Computed values

Calculations on ZnMg₄O₅ in R3̄m (at 12 GPa) with DFT (r2SCAN) yield a volumetric strain of -5.852 %.

When ZnSe (F-43m) is measured, the band gap is 2.7 eV (p-type). With TASK, we obtain for zinc-blende ZnSe a calculated Eg of 2.86 eV.

With PET-OMAD-S+D3(BJ) (machine-learned potential), we obtain for ScSbSe3 in P21/m (remark: without LO-TO splitting) an ω_max(Γ) of 269 cm⁻¹.

Calculations on In2Al5As6Sb in R3m (-2.25% biaxial strain in the (0001) plane) with DFT (r2SCAN) (remark: without LO-TO splitting) yield an ω_max(Γ) of 381 cm⁻¹.